Nb6MoRu in I4/mmm was studied in r2SCAN, where its unit cell dimension a equals 4.567 Å, its unit-cell edge length c equals 13.06 Å, its ρ equals 9.199 g cm⁻³, its mean nearest-neighbor separation equals 2.790 Å, its minimum first-shell distance around Mo equals 2.779 Å and its longest Mo–neighbour distance in the first coordination sphere equals 2.779 Å.
Within PBEsol, intermetallic Mn2CoPt2Pd3 in Amm2 is found to have a unit cell dimension a of 3.804 Å, a unit cell dimension b of 7.724 Å, a unit-cell edge length c of 7.558 Å, a ρ of 13.14 g cm⁻³, a mean nearest-neighbor separation of 2.638 Å and a minimum first-shell distance around Pd of 2.616 Å.
rock-salt SnS in Fm-3m was studied in r2SCAN, where its unit cell dimension a equals 5.811 Å, its ρ equals 5.104 g cm⁻³, its mean nearest-neighbor separation equals 2.905 Å, its minimum first-shell distance around S equals 2.905 Å and its longest S–neighbour distance in the first coordination sphere equals 2.905 Å. Measurements on it find a = 5.8 Å (NaCl type, 298 K). Measurements on SnS (orthorhombic, Pnma) find a density of 5.08 g/cm³.
Zr2IrNiGe4 (zirconium iridium nickel germanide) in Pm (uniaxial strain ε = +1.5% along [001]) was studied in r2SCAN, where its unit cell dimension a equals 5.806 Å, its unit cell dimension b equals 3.736 Å, its unit-cell edge length c equals 6.399 Å, its ρ equals 8.661 g cm⁻³, its mean nearest-neighbor separation equals 2.509 Å and its minimum first-shell distance around Ni equals 2.418 Å.
In5AlN4P2 in P3m1 (+1% uniaxial strain along [11-20]) was studied in r2SCAN, where its unit cell dimension a equals 3.656 Å, its unit-cell edge length c equals 18.25 Å, its ρ equals 5.611 g cm⁻³, its mean nearest-neighbor separation equals 2.166 Å, its minimum first-shell distance around N equals 1.853 Å and its longest N–neighbour distance in the first coordination sphere equals 2.221 Å.
Within r2SCAN, intermetallic AlNi in C2/m (biaxially strained by -3% in the (001) plane) is found to have a unit cell dimension a of 11.18 Å, a unit cell dimension b of 3.831 Å, a unit-cell edge length c of 6.644 Å, a ρ of 5.859 g cm⁻³, a mean nearest-neighbor separation of 2.356 Å and a minimum first-shell distance around Ni of 2.320 Å. As measured, unstrained AlNi (Pm-3m) has a density of 5.86 g/cm³.
Ag3AuHg2O8 in P-1 was studied in HSE06, where its unit cell dimension a equals 5.985 Å, its unit cell dimension b equals 5.999 Å, its unit-cell edge length c equals 6.558 Å, its ρ equals 9.628 g cm⁻³, its mean nearest-neighbor separation equals 2.049 Å and its minimum first-shell distance around Hg equals 2.453 Å.
Within HSE06, RbAgC2 in P4/mmm is found to have a unit cell dimension a of 4.556 Å, a unit-cell edge length c of 5.316 Å, a ρ of 3.272 g cm⁻³ and a mean nearest-neighbor separation of 1.949 Å.
TaMoB (tantalum molybdenum boride) in Cmcm was studied in r2SCAN, where its unit cell dimension a equals 3.254 Å, its unit cell dimension b equals 14.93 Å, its unit-cell edge length c equals 3.165 Å, its ρ equals 12.43 g cm⁻³ and its mean nearest-neighbor separation equals 2.257 Å.
Within PBEsol, Ba2PrRuO6 (barium praseodymium ruthenium oxide) in P4/mmm is found to have a unit cell dimension a of 5.896 Å, a unit-cell edge length c of 4.179 Å, a ρ of 7.002 g cm⁻³, a mean nearest-neighbor separation of 2.204 Å, a minimum first-shell distance around Ru of 1.975 Å and a longest Ru–neighbour distance in the first coordination sphere of 2.089 Å.
yttrium tantalate in Cmc21 (uniaxial strain ε = +3% along [001]) was studied in r2SCAN, where its unit cell dimension a equals 3.831 Å, its unit cell dimension b equals 14.97 Å, its unit-cell edge length c equals 5.576 Å, its ρ equals 6.935 g cm⁻³, its mean nearest-neighbor separation equals 2.004 Å and its minimum first-shell distance around Ta equals 1.874 Å. Experiment gives unstrained YTaO4 (phase not stated) a density of 7.5 g/cm³ (Nb-activated phosphor).
BaClNPb in Pmm2 (under 3 GPa pressure) was studied in r2SCAN, where its unit cell dimension a equals 3.708 Å, its unit cell dimension b equals 5.581 Å, its unit-cell edge length c equals 4.911 Å, its ρ equals 6.437 g cm⁻³, its mean nearest-neighbor separation equals 2.575 Å and its minimum first-shell distance around Pb equals 2.302 Å.